First-principles data

a mean-field microkinetic model on RPBE//rev-vdW-DF2 (worse than guessing on published processes) gives the Ir(cod)Cp/purge/(CH3)2NNH2/purge cycle for thermal ALD of Ir on Ir(111) (doses: 10 Pa for 2 s then 100 Pa for 10 s, with 5 s purges, cod: 1,5-cyclooctadiene) (remark: this model missed its lab check; the model has no sink for the precursor's carbon, so any that stays limits growth; no growth of Ir; that may be false, as this functional puts deposition too far uphill) a net areal density of Ir atoms added per cycle at 300 °C of 0.00 atoms/nm² and a net areal density of Ir atoms added per cycle at 400 °C of 0.00 atoms/nm².